DFT-PBEsol run on tetragonal NiFe2Ru (space group P4/mmm) finished: calculated band gap = 0.00 eV
DFT-PBEsol run on orthorhombic AlIn2As2Sb(010) slab (space group Imm2), 6.5 Å film finished: mean distance to the nearest neighbour = 2.610 Å, distance between the film's outermost nuclei = 4.955 Å, shortest distance between two atoms = 2.509 Å
DFT-r2SCAN run on D022 Al3V(100) slab, 5.6 Å film (remark: doubtful) finished: work function = 4.47 eV
DFT-PBEsol run on zinc-blende TaC(110) slab, 10.2 Å film finished: density of states within about 0.2 eV of the Fermi level = 0.418 states/eV per atom
DFT (LDA) run on Ga2TeSe (space group P3m1), sheet, 1 layer (remark: doubtful) finished: ionization energy = 5.27 eV
PBE+D3(BJ) run on trigonal InCuSe2(11-20) slab (space group P3m1), 8.1 Å film finished: calculated band gap = 0.67 eV; vs experiment: InCuSe2 (phase not stated): band gap = 1.06 eV (single crystal, 1.5 K, A exciton energy plus binding energy, p-type, photoluminescence)
DFT-r2SCAN run on rhombohedral Al7P2As5 (space group R3m), As-site Ge (GeAs) (site 4 of 5), 1 in 15 finished: lattice constant a = 3.971 Å, lattice constant c = 68.40 Å, mean distance from the doped site to its 4 nearest neighbours = 2.451 Å, change in volume per atom = 0.258 %
DFT (LDA) run on TaW5 (space group P2/m) finished: volume = 15.7 Å³ per atom
LAK run on C49 ZrSi2, neutral interstitial B (B_i), 30-atom cell finished: density of states within about 0.4 eV of the Fermi level = 0.342 states/eV per atom
DFT-HSE06 run on SiC (space group P3m1), N substituting for C (site 2 of 5), 1 in 20 (remark: doubtful) finished: net spin moment of the cell = 0.500 μB, largest spin moment on one atom = 0.007 μB
PBEsol+D3(BJ) run on Sn2SiGeSe6S2, 2D slab finished: energy of mixing from Sn2SiGeSe8 and Sn2SiGeS8 as such sheets = 4.904 meV/atom
DFT-HSE06 run on delafossite AlCuO2 (space group R-3m), Al-site Cd (CdAl), 1 in 7 finished: calculated widest gap near the Fermi level = 2.543 eV, calculated gap between filled and empty levels = 0.000 eV, net spin moment of the cell = 1 μB, largest spin moment on one atom = 0.181 μB